First-principles data

PBEsol on HSE06 geometries predicts that a substitutional Os impurity at the Al site (Os_Al) in wurtzite aluminium nitride [P63mc] (charge +2, spin 1/2, about Cs symmetry, nucleus: N with 1 Os at 1.94 Å and 3 Al at 1.94 to 1.95 Å, 1.94 Å from the atom with the most spin) (remark: the sign means little, as η is near 1) has a ¹⁴N quadrupole coupling constant e²qQ/h of -2.21 MHz.

r2SCAN on HSE06 geometries gives a substitutional Mg impurity at the B site (Mg_B) in h-boron nitride [P63/mmc] (at the measured lattice, charge 0, spin 1/2, about C1 symmetry, nucleus: N with 2 B at 1.39 to 1.41 Å and 1 Mg at 1.93 Å, 2.72 Å from the atom with the most spin) a ¹⁴N quadrupole coupling constant e²qQ/h of -1.82 MHz and a spin density integrated over the atom's Voronoi cell of 0.200 electrons.

r2SCAN on HSE06 geometries gives a pair made of a substitutional Mn impurity at the Ga site and a vacant N site (Mn_Ga–Va_N) in alpha-gallium mononitride (charge -1, spin 2, about C1 symmetry, nucleus: N with 4 Ga at 1.92 to 1.97 Å, 3.59 Å from the atom with the most spin, mean of 2 alike) (remark: may be spin-contaminated) a ¹⁴N quadrupole coupling constant e²qQ/h of -0.21 MHz and a spin density integrated over the atom's Voronoi cell of -0.035 electrons.